Computed values

With LDA on r²SCAN+rVV10 geometries, we obtain for a ferroelectric Pca2_1 Hf$_{0.5}$Zr$_{0.5}$O$_2$(001) film sandwiched between Ti-terminated TiN(111) electrodes under short-circuit conditions (8 cation planes thick, ordered alloy, rock-salt TiN strained to fit the film, abrupt single-domain model, polarization counted from cubic fluorite, with 1/6 O removed for each outermost cation at its top interface, polarized toward the top interface) (remark: not checked against measurements; the reference film became distorted at an interface; includes any change in the interface's reconstruction) an O extraction energy from the stoichiometric interface (μ$_O$ from O$_2$ at 0 K, no correction applied) of 6.75 eV per O removed.
Calculations on an orthorhombic (Pca2_1) Hf$_{0.5}$Zr$_{0.5}$O$_2$(001) ferroelectric capacitor with Mo(110) electrodes at zero bias (8 cation planes thick, ordered alloy, bcc Mo strained to fit the film, abrupt single-domain model, polarization counted from cubic fluorite, with 1/2 O removed for each outermost cation at its top interface, polarized away from the top interface) with PBEsol on r²SCAN+rVV10 geometries (remark: not checked against measurements; includes any change in the interface's reconstruction) yield an O extraction energy from the stoichiometric interface (μ$_O$ from O$_2$ at 0 K, no correction applied) of 4.21 eV per O removed.